| Crystal | Space group | Method | Total magnetic moment per atom [Bohr magnetons per atom] |
|---|---|---|---|
| Fe7Pt | Im-3m | DFT-r2SCAN | 2.47 |